DFT results

Within LAK + Landauer transport, C at the Σ9 (114)[1-10] symmetric tilt grain boundary in bcc Mo (interstitial, 2.37 solute atoms per nm²) (remark: the same calculation in r2SCAN missed its lab check on pure metals' clean boundaries; may not be converged) is found to have a specific resistance added to the clean boundary's of 0.094 fΩ m², a specific resistance of 1.05 fΩ m², a mean electron reflection probability of 55.4 % and a Landauer conductance per area of 0.5280 ×10¹⁵ S/m².

Ag in fcc Cu (at the Σ3 (112)[1-10] STGB) (substitutional solute on the Cu site, 3.19 atoms nm⁻²) was studied in PBEsol + Landauer transport (remark: the same calculation in r2SCAN missed its lab check on pure metals' clean boundaries; may not be converged), where its specific resistance added to the clean boundary's equals 0.037 fΩ m², its specific resistance equals 0.141 fΩ m², its mean electron reflection probability equals 13.8 % and its Landauer conductance per area equals 0.9732 ×10¹⁵ S/m².